First-principles data

[HSE06 with spin–orbit coupling] Li2AgGe (R-3m, #166): intrinsic carrier conc. (T = 300 K) = 4.3e+21 cm^-3, intrinsic carrier conc. (T = 600 K) = 4.3e+21 cm^-3, intrinsic carrier conc. (T = 900 K) = 4.3e+21 cm^-3
[r2SCAN with spin–orbit coupling] PtSe4 (P2_1/c, #14) (remark: The undoped crystal's own electrons and holes change the coefficient by 10 μV/K or more up to 10²¹ per cm³ at 300 K, up to 10²¹ at 600 K and up to 10²¹ at 900 K, and the second set's often at heavier doping and lower temperature too. Those values, of which some even have their sign reversed, hang on the overlap, and on giving electrons and holes the same relaxation time. r2SCAN can close a real gap. HSE06 gives these bands no gap): intrinsic carrier conc. (T = 300 K) = 4.4e+20 cm^-3, intrinsic carrier conc. (T = 600 K) = 5.3e+20 cm^-3, intrinsic carrier conc. (T = 900 K) = 6.8e+20 cm^-3